LDA on r2SCAN+rVV10 geometries run on wurtzite Al0.67Sc0.33N(0001) capacitor with short-circuited Al(111) electrodes, 8 cation planes thick, ordered alloy with zigzag chains of the rarer cation, fcc Al strained to fit the film, abrupt single-domain model, with 1/3 N removed and 1/3 O added for each outermost cation at its top interface, polarized away from the top interface (remark: not checked against measurements; an electrode reconstructed in the reference capacitor) finished: n-type Schottky barrier shift at the top interface with respect to the stoichiometric case = -0.13 eV
r2SCAN+rVV10 run on wurtzite Al0.67Sc0.33N(0001) capacitor with short-circuited Pt(111) electrodes, 8 cation planes thick, ordered alloy with zigzag chains of the rarer cation, fcc Pt strained to fit the film, abrupt single-domain model, with Al in place of all the outermost cations at its top interface, polarized toward the top interface (remark: not checked against measurements) finished: n-type Schottky barrier shift at the top interface with respect to the stoichiometric case = -0.30 eV
TASK on r2SCAN+rVV10 geometries run on ferroelectric Pca2_1 Hf0.5Zr0.5O2(111) film sandwiched between Ru(0001) electrodes under short-circuit conditions, 6 cation planes thick, ordered alloy, hcp Ru strained to fit the film, abrupt single-domain model, polarization counted from cubic fluorite, with W in place of all the outermost cations and 1 O added for each outermost cation at its top interface, polarized away from the top interface (remark: not checked against measurements; the film became distorted at an interface) finished: n-type Schottky barrier shift at the top interface with respect to the stoichiometric case = 0.02 eV
LDA on r2SCAN+rVV10 geometries run on a shorted capacitor of tetragonal (P4mm) PbTiO3 (001) between Pt(001) electrodes, 17 cation planes thick, ending in PbO, fcc Pt strained to fit the film, single domain, with Ba in place of all the outermost cations at its top interface, polarized toward the top interface (remark: not checked against measurements; carriers spilled into the film in r2SCAN+rVV10, so barriers and fields reflect a pinned band edge, not the interface) finished: n-type Schottky barrier shift at the top interface with respect to the stoichiometric case = -0.85 eV
PBEsol on r2SCAN+rVV10 geometries run on ferroelectric Pca2_1 Hf0.5Zr0.5O2(001) film sandwiched between Mo(110) electrodes under short-circuit conditions, 8-cation-layer monodomain film, cation-ordered, sharp interfaces, bcc Mo electrodes strained to the film lattice, 1/2 excess H per terminal cation at the top interface, P referenced to cubic fluorite and directed toward the top electrode (remark: not checked against measurements) finished: n-type Schottky barrier shift at the top interface with respect to the stoichiometric case = 0.39 eV
LDA on r2SCAN+rVV10 geometries run on a shorted capacitor of polar (Pca21) Hf0.5Zr0.5O2 (001) between Ti-ended TiN(111) electrodes, 8 cation planes thick, ordered alloy, rock-salt TiN strained to fit the film, abrupt single-domain model, polarization counted from cubic fluorite, with 1/2 F added for each outermost cation at its top interface, polarized toward the top interface (remark: not checked against measurements; sensitive to spin; the reference film became distorted at an interface) finished: n-type Schottky barrier shift at the top interface with respect to the stoichiometric case = 0.18 eV
RPBE on r2SCAN+rVV10 geometries run on ferroelectric Pca2_1 Hf0.5Zr0.5O2(001) film sandwiched between W(110) electrodes under short-circuit conditions, single-domain ordered alloy film of 8 cation planes, atomically sharp contacts to bcc tungsten strained to match it, P with respect to cubic fluorite, 1/2 additional fluorine per outermost cation at the upper contact, polarized toward the lower contact (remark: not checked against measurements) finished: n-type Schottky barrier shift at the top interface with respect to the stoichiometric case = -0.17 eV